Calculated properties

Formula, Space group, Case, Theory, Remark, Result
Sr2GeO4, "Fddd, No. 70", O self-interstitial (O_i), HSE06, -, charge-state transition level (1-/2-) referenced to the VBM 3.78 eV; charge-state transition level (1-/2-) under the CBM 1.46 eV
Ga7Se10, "R32, No. 155", "missing Se atom (v_Se), crystallographic site 9d, x/a = 0.59, y/b = 0, z/c = 0", r2SCAN+rVV10 with HSE06 band edges, further charges may be stable, charge-state transition level (0/1-) referenced to the VBM 1.45 eV; charge-state transition level (0/1-) under the CBM 1.11 eV; charge-state transition level (1-/2-) referenced to the VBM 1.84 eV; charge-state transition level (1-/2-) under the CBM 0.71 eV